DFT results

Q: What does r²SCAN give for tetragonal Mg1 Sn3 (P4/mmm)?
A: The volume per atom is 25 A^3/atom.

Task: estimate the GGA-PBEsol result for rhombohedral As2 Ga3 In1 Sb2 (R3m) (at p = 8 GPa).
Answer: elastic constant C$_{44}$ 26.04 GPa, VRH Poisson's ratio 0.349, v$_{L}$ (polycrystal) 4.614 km s⁻¹, isotropic aggregate V$_{S}$ 2.221 km s⁻¹ and Debye temperature from elastic wave velocities 257.0 K

Q: What does HSE03+SOC give for tetragonal Ag2 Pd5 Se1 (I4mm) (in the Pd$_{5}$Ag$_{2}$Te lattice)?
A: The calculated bandgap is 0.0 eV.

Task: estimate the PET-OMat-S (machine-learned potential) result for monoclinic N3 W2 Zr2 (C2/m) (+1.6% uniaxial deformation along [100], cell otherwise fixed).
Answer: total energy per atom referenced to zero strain 3.810 meV atom⁻¹ and axial stress under uniaxial loading (tensile positive) 6.049 GPa